First-principles data

Calculations on orthorhombic Pb₂SO (space group No. 26) with r²SCAN+rVV10 (remark: doubtful: the cell and its end members may not have kept one structure) yield an energy of mixing from PbO and PbS in the Pbcm structure of 181.6 meV/atom.